SiO2, thin (001)-oriented layer, thickness ≈ 9 Å, Se substituted for the outermost O by PBEsol => electron affinity 4.10 eV
Nb2O5 (space group P21/m), 2D sheet, 2 monolayers by revTPSS => electron affinity 6.46 eV; vs measured: Nb2O5 (phase not stated): electron affinity 4.25 eV
KO4Cl (space group Pnma), (001) surface plane, 11.2-Å-thick slab by PBE => electron affinity 1.94 eV
GeSiN2O (space group Cc), (010) surface plane, 11.3-Å-thick slab by PBEsol => electron affinity 4.18 eV
t-ZrO2, (101) surface plane, 11.8-Å-thick slab by r²SCAN+D3(BJ) => electron affinity 2.89 eV; vs measured: ZrO2 (phase not stated): electron affinity 2.07 eV
ramsdellite MnO2 (space group Pnma), (001) surface plane, 4.6-Å-thick slab by PBEsol (remark: not the ground state) => electron affinity 5.92 eV; vs measured: MnO2 (β, P42/mnm): electron affinity 5.29 eV (pyrolytic, n-type, high vacuum after heat treatment)
TiGe2O6 (space group C2), (001) surface plane, 17.6-Å-thick slab by optB88-vdW => electron affinity 4.55 eV
Al2CO (space group P-6m2), (11-20) surface plane, 3.5-Å-thick slab by r²SCAN+rVV10 => electron affinity 3.21 eV